[RPBE] interstitial H at the coincidence interface of B20 CoSi(001) with O-terminated α-quartz SiO2(0001), 1.54 nm² of interface per solute atom, surface cell ratio 8:7, relative rotation 0°, residual SiO2 strain 2.9% / 1.8% (remark: the same calculation in r2SCAN missed its lab check; an idealized interface, with no sites tried inside the SiO2; the partner has distorted; the host has moments that may be an artifact; the interface was relaxed in a higher electronic state; the conductor would break within itself first; the fracture surfaces are metastable; the bare oxygen-rich face may have a lower form): effect of solute on work of separation, per solute atom, Rice-Wang (positive = cohesion-enhancing, negative = embrittling), CoSi-side fracture surface carrying the solute = -0.10 eV
[RPBE] Cl substituted for Al at the (211) twin boundary of θ-phase CuAl2, Γ = 1/0.74 atoms/nm² (remark: not checked against measurements): change in ideal work of separation per segregant atom, Rice-Wang thermodynamic model, segregant remaining at its as-fractured site (negative if embrittling) = -1.70 eV
[DFT-PBEsol] manganese at the coincidence-lattice interface between Cu(111) and the N-terminated (000-1) face of wurtzite-structure AlN, 0.72 nm² of interface per solute atom, surface cell ratio 13:9, relative rotation 13.9°, residual AlN strain -2.2% / -2.2% (remark: the same calculation in r2SCAN missed its lab check; an idealized interface, with no sites tried inside the AlN; the fracture surfaces are metastable; the conductor would break within itself first): Rice-Wang strengthening energy per solute atom (positive = strengthening, negative = embrittling), solute remaining on the Cu surface = 0.64 eV
[DFT-r2SCAN] Al at the Cu(111)/TiN(111) coincidence interface with N-terminated TiN, 0.66 nm² of interface per solute atom, surface cell ratio 4:3, relative rotation 30°, residual TiN strain -2.4% / -2.4% (remark: this method missed its lab check; an idealized interface, with no sites tried inside the TiN; may not be fully relaxed): effect of solute on work of separation, per solute atom, Rice-Wang (positive = cohesion-enhancing, negative = embrittling), TiN-side fracture surface carrying the solute = -0.89 eV, change in ideal work of separation per unit area on solute segregation, solute remaining on the TiN surface = -0.21 J/m^2
[RPBE] Mn at the Σ9 (114)[1-10] symmetric tilt grain boundary in fcc Cu, one solute atom per 1.08 nm² (remark: only its sign in r2SCAN was checked against measurements): Rice-Wang ΔW_sep per solute, most favorable free-surface site on either side of the fracture (< 0 embrittling) = 0.20 eV
[RPBE] interstitial O at the (111) twin boundary in MnP-type NiSi, one solute atom per 1.14 nm² (remark: not checked against measurements; the cut leaves faces that lie above the crystal's plain ones): change in ideal work of separation per segregant atom, Rice-Wang thermodynamic model, segregant remaining at its as-fractured site (negative if embrittling) = -1.30 eV
[DFT-PBEsol] Ta substituting for Sc at the Σ5 (210)[001] symmetric tilt grain boundary in L1_2-Al3Sc, Γ = 1/1.12 atoms/nm² (remark: not checked against measurements): Rice-Wang ΔW_sep per solute, most favorable free-surface site on either side of the fracture (< 0 embrittling) = -0.20 eV
[DFT-PBEsol] chlorine segregated at the Ir(111)∥TiN(001) coincidence interface, 1.02 nm² of interface per solute atom, surface cell ratio 16:11, relative rotation 4.3°, residual TiN strain 3.6% / 0.3% (remark: the same calculation in r2SCAN missed its lab check; an idealized interface, with no sites tried inside the TiN): effect of solute on work of separation, per solute atom, Rice-Wang (positive = cohesion-enhancing, negative = embrittling), TiN-side fracture surface carrying the solute = -4.15 eV
[DFT-PBEsol] Zn at the Σ9 (221)[1-10] symmetric tilt grain boundary in bcc Mo, one solute atom per 0.89 nm² (remark: only its sign in r2SCAN was checked against measurements): Rice-Wang ΔW_sep per solute, most favorable free-surface site on either side of the fracture (< 0 embrittling) = -0.78 eV
[DFT-PBEsol] substitutional Si on the Al sublattice at the Σ9 (221)/[1-10] STGB in CsCl-type RuAl, Γ = 1/0.80 atoms/nm² (remark: not checked against measurements): Rice-Wang ΔW_sep per solute, most favorable free-surface site on either side of the fracture (< 0 embrittling) = 0.06 eV
[DFT-PBEsol] Zn solute at the Cu(111)∥bcc-Ta(110) CSL interface, one impurity atom per 0.78 nm², near-coincidence match of 14:10 surface cells, in-plane rotation 10.2°, misfit accommodated by straining the tantalum 3.1% and -2.7% (remark: the same calculation in r2SCAN missed its lab check; an idealized interface, with no sites tried inside the Ta; the conductor would break within itself first): Rice-Wang strengthening energy per solute atom (positive = strengthening, negative = embrittling), solute remaining on the Cu surface = -0.17 eV
[RPBE] aluminum segregated at the Mo(110)∥TiN(001) coincidence interface, 0.84 nm² of interface per solute atom, surface cell ratio 12:10, relative rotation 26.2°, residual TiN strain -1.9% / -4.1% (remark: the same calculation in r2SCAN missed its lab check; an idealized interface, with no sites tried inside the TiN; the fracture surfaces are metastable): Rice-Wang strengthening energy per solute atom (positive = strengthening, negative = embrittling), solute remaining on the Mo surface = -0.90 eV